DFT results

r2SCAN with HSE06 band edges predicts that silicon incorporated on the oxygen sublattice in Dy<sub>2</sub>O<sub>3</sub> (Ia-3, no. 206) (growth conditions Δμ_Si = 0 eV and Δμ_O = 0 eV, measured from the elemental solids or gases) (remark: an unsure finite-size correction; the guest's 4f shell is frozen; not checked against measurements) has a formation energy with Fermi level at valence band top (charge +6) of -8.91 eV, a formation energy with Fermi level at valence band top (charge +5) of -6.86 eV, a formation energy with Fermi level at valence band top (charge +4) of -4.76 eV and a formation energy with Fermi level in mid gap of 6.14 eV.

transition-state theory on rev-vdW-DF2//r2SCAN+rVV10 gives Mo(C6H6)2 adsorbed on a full inhibitor layer of bis(dimethylamino)dimethylsilane (bound by SiMe2(NMe2)2 + H* → SiC4H12N* + C2H7N; 1.8 per nm²), less one molecule per cell, on a-Al<sub>2</sub>O<sub>3</sub> (7.2 OH/nm²) (supercell area of 1.11 nm²) (remark: not checked against measurements; a structure isn't fully relaxed; one patch of a glass that a learned potential made; the slab has a lower form; with estimated vibrations) a Arrhenius activation energy of molecular desorption (250 °C) of 0.80 eV, a log10 of the rate constant of molecular desorption in s⁻¹ (150 °C) of 6.9, a log10 of the rate constant of molecular desorption in s⁻¹ (250 °C) of 8.8 and a log10 of the rate constant of molecular desorption in s⁻¹ (350 °C) of 10.0.

HSE06 (relaxed in HSE06) predicts that O vacancy in a-Ga<sub>2</sub>O<sub>3</sub> (180-atom supercell, sample 7) (remark: a learned potential made the glass; not checked against measurements; corrected for the glass's own relaxation) has a long-range migration barrier from the deepest site (charge +2) of 1.63 eV.

r2SCAN+rVV10 predicts that layer-ordered wurtzite AlN with B on 25% of cation sites, filling one basal plane after the next adjacent one (fully relaxed Al<sub>36</sub>B<sub>12</sub>N<sub>48</sub> supercell) has an effective coordination number of B of 3.0, a mean bond length of B of 1.479 Å, an effective coordination number of Al of 4.0, a mean bond length of Al of 1.887 Å, an effective coordination number of N of 3.1 and a mean bond length of N of 1.724 Å.

r2SCAN + Boltzmann transport with a constant mean free path gives Lu<sub>2</sub>AlSi<sub>2</sub> (Immm, no. 71) (r2SCAN-optimized geometry with lattice parameters a < b < c) (remark: not checked against measurements) a transverse orbital magnetoresistance Δρ/ρ (averaged over three axes, with field times mean free path at 100 T nm) of 1.4 %, a transverse orbital magnetoresistance Δρ/ρ (averaged over three axes, with field times mean free path at 1000 T nm) of 37 %, a longitudinal orbital magnetoresistance Δρ/ρ (averaged over three axes, with field times mean free path at 100 T nm) of 0.59 % and a longitudinal orbital magnetoresistance Δρ/ρ (averaged over three axes, with field times mean free path at 1000 T nm) of 13 %.

r2SCAN + defect scattering theory gives a tantalum antisite on the aluminum site in Al<sub>3</sub>Ta (I4/mmm, no. 139) (Wyckoff position 2b (Al), D0_22 phase) (remark: not checked against measurements; only the initial slope, as a whole at.% may add far less; may not be converged with the cell's size; spin-orbit coupling would change it) a residual resistivity in the dilute limit (averaged over directions) of 80.4 μΩ cm per at.%, a residual resistivity in the dilute limit (along a) of 93.3 μΩ cm per at.% and a residual resistivity in the dilute limit (along c) of 54.5 μΩ cm per at.%.

r2SCAN meta-GGA gives interstitial lithium adjacent to lithium incorporated on the gallium sublattice in GaN (charge -1, Cs symmetry, local vibrational mode: the highest of 9 found about its light atoms) (remark: further local modes may be missing) a harmonic wavenumber of 810 cm-1, a harmonic wavenumber (⁶Li in place of ⁷Li at both of the defect's Li) of 862 cm-1 and a harmonic wavenumber (¹⁵N in place of ¹⁴N at an N 1.85 Å from the defect's Li) of 806 cm-1.

r2SCAN+rVV10 predicts that a free-standing HfO<sub>2</sub> slab (parent phase: tetragonal P42/nmc, orientation: (101), cation layers: 8) ((a, b, c) = (3.6, 3.6, 5.2) Å for indexing, 2:1 F-for-O exchange on both faces, 4 O replaced per face per 45 Å² cell) (remark: not checked against measurements; it may have no barrier to the lower form; only metastable) has a mean bond length in cation layer 1 (counted from the face with the higher vacuum level) of 2.102 Å, a mean bond length in cation layer 2 (counted from the face with the higher vacuum level) of 2.118 Å, a mean bond length in cation layer 3 (counted from the face with the higher vacuum level) of 2.138 Å, a mean bond length in cation layer 4 (counted from the face with the higher vacuum level) of 2.141 Å, a mean bond length in cation layer 5 (counted from the face with the higher vacuum level) of 2.140 Å and a mean bond length in cation layer 6 (counted from the face with the higher vacuum level) of 2.135 Å.